Q: What does G0W0@r2SCAN, with the vacuum from r2SCAN give for the (100) surface of ZnTiN2 (space group Pna21)?
A: The electron affinity χ at the G_0W_0 level is 1.90 eV and the ionisation energy of the most stable surface (G₀W₀) is 5.51 eV.

Q: What does HSE give for CuHg₂GaSe₄ (space group I-4)?
A: The theoretical band gap is 0.49 eV.

Q: What does r²SCAN give for ScIn3O6 (space group Ia-3)?
A: The electronic part of the relative permittivity at the r²SCAN level is 4.24.

Task: estimate the r²SCAN result for corundum-type Mg₄Ta₂O₉.
Answer: electronic part of the relative permittivity at the r²SCAN level 3.58